DFT results

At the r²SCAN+SOC level, Nb_{Mo} in Mo2GaC MAX phase (No. 194) (1 in 16) shows a substitution energy of -1.00 eV.
At the DFT-PBEsol level, O_{N} (next to 3 Ta and 3 V) in hexagonal TaNbV2N4 (No. 187) (1 in 16) shows a substitution energy of -0.94 eV.
At the DFT-PBEsol level, S_{As} in tetragonal In4P2AsSb (No. 121) (1 in 4) shows a substitution energy of -0.13 eV.
According to DFT-r2SCAN, Bi_{As} in tetragonal CuGa3As2Se2 (No. 115) (1 in 8) has a substitution energy of 1.45 eV.
According to DFT-HSE06, N substituting for O (next to 1 Be) in K2BeO2 (P21/c) (1 in 16) (remark: doubtful: it includes the strain energy of another functional's geometry) has a substitution energy of 5.18 eV.
At the DFT (LDA) level, Sn substituting for Zr (8-fold site) in Zr3GeO8 (I-42m) (1 in 12) (remark: doubtful: it includes the strain energy of another functional's geometry) shows a substitution energy of 6.86 eV.
At the DFT-r2SCAN level, Zn substituting for Pd in Sc2Pd2Ag (P4/mbm) (1 in 12) shows a substitution energy of 1.03 eV.
At the r²SCAN+rVV10 level, Al_{B} in rhombohedral SrGa2B2O7 (No. 155) (1 in 8) (remark: doubtful: it includes the strain energy of another functional's geometry) shows a substitution energy of 0.30 eV.
At the r²SCAN+rVV10 level, S substituting for O (site 3 of 4) in YInO3 (P63cm) (1 in 18) shows a substitution energy of 3.70 eV.
At the DFT-PBEsol level, Se_{B} in monoclinic WB (tungsten monoboride) (No. 15) (1 in 14) shows a substitution energy of 5.94 eV.
At the DFT (LDA) level, Te_{Se} (3-fold site) in monoclinic As2SSe2 (No. 12) (1 in 12) (remark: doubtful: it includes the strain energy of another functional's geometry) shows a substitution energy of 0.29 eV.
According to r²SCAN+SOC, Pb_{Cu} (site 2 of 2) in wurtzite-kesterite copper zinc silicon sulfide (1 in 8) (remark: doubtful: it includes the strain energy of another functional's geometry) has a substitution energy of 2.73 eV.
According to PET-OMat-S+D3(BJ) (machine-learned potential), Br_{Se} in hexagonal Mo2S2SeTe (No. 187) (1 in 6) has a substitution energy of 0.63 eV.
At the r²SCAN+D3(BJ)-ATM level, In_{Pt} (next to 6 Te) in mitrofanovite Pt3Te4 (No. 166) (1 in 12) shows a substitution energy of 0.99 eV.
According to DFT-HSE06, Cu_{Au} in trigonal Pd2AuSe3 (No. 164) (1 in 6) has a substitution energy of -0.07 eV.
According to DFT-r2SCAN, I_{Cl} in triclinic LuWO4Cl (No. 2) (1 in 4) (remark: doubtful: it includes the strain energy of another functional's geometry) has a substitution energy of 1.28 eV.
At the DFT-HSE06 level, W_{Ge} in cubic indium germanate (1 in 8) (remark: doubtful: it includes the strain energy of another functional's geometry) shows a substitution energy of 0.89 eV.
According to DFT-r2SCAN, Bi substituting for Si (site 1 of 4) in TiSi2C3 (Cm) (1 in 16) has a substitution energy of 4.74 eV.
At the PBEsol+D3(BJ) level, Bi_{Sb} (site 2 of 3) in monoclinic Al4B2As3Sb3 (No. 8) (1 in 9) (remark: doubtful: it includes the strain energy of another functional's geometry) shows a substitution energy of 0.73 eV.
According to DFT (LDA), Au_{Pd} in CsCl-type PdAl (1 in 16) (remark: doubtful: it includes the strain energy of another functional's geometry) has a substitution energy of 0.97 eV.
At the N12 level, Pb_{Fe} in orthorhombic FeVO4 (iron vanadate) (No. 30) (1 in 4) (remark: not the ground state; doubtful: it includes the strain energy of another functional's geometry) shows a substitution energy of 0.34 eV.
At the DFT-r2SCAN level, Rh_{Al} in delafossite silver aluminate (No. 166) (1 in 13) shows a substitution energy of 5.82 eV.
At the GAM level, Ni_{Pd} (4-fold site) in orthorhombic Sr2PtPd3Si4 (No. 21) (1 in 9) (remark: doubtful: it includes the strain energy of another functional's geometry) shows a substitution energy of 0.44 eV.
At the DFT-HSE06 level, Al_{Zn} (next to 12 Ni, 1 Zn and 3 Zr) in trigonal ZrNi8Zn3 (No. 156) (1 in 9) shows a substitution energy of -0.77 eV.
According to DFT-HSE06, Mo_{Cr} in tetragonal LaCr2Si2C (No. 123) (1 in 8) (remark: doubtful) has a substitution energy of -5.01 eV.
At the DFT-r2SCAN level, Ga_{Sn} (site 2 of 4) in monoclinic Sn2Si2Ge3 (No. 8) (1 in 12) shows a substitution energy of -0.27 eV.
At the DFT-HSE06 level, Sb substituting for Te in RbScTe2 (R-3m) (1 in 14) (remark: doubtful) shows a substitution energy of 2.45 eV.
According to PET-OMat-S (machine-learned potential), Ba_{Cs} (site 2 of 2) in orthorhombic Cs3H2F (No. 71) (1 in 27) has a substitution energy of -0.71 eV.
At the r²SCAN+rVV10 level, Al substituting for Ni in Ni3N (P6322) (1 in 18) (remark: doubtful: it includes the strain energy of another functional's geometry) shows a substitution energy of -0.77 eV.
According to PET-OMat-S (machine-learned potential), Nb substituting for Ta in ZrTaS2Te2 (P3m1) (1 in 4) (remark: doubtful: it includes the strain energy of another functional's geometry) has a substitution energy of -0.18 eV.
At the r²SCAN+rVV10 level, Sc_{Ca} in orthorhombic calcium titanate (No. 62) (1 in 8) (remark: doubtful: it includes the strain energy of another functional's geometry) shows a substitution energy of -0.08 eV.
According to DFT-r2SCAN, Fe_{Co} in L21 HfCo2Sn (1 in 16) has a substitution energy of 0.86 eV.